Si: the Si(001) surface with 1 C, 1 O and 1 H added, structure 824f96 | r²SCAN | energy relative to the starting structure: -1.75 eV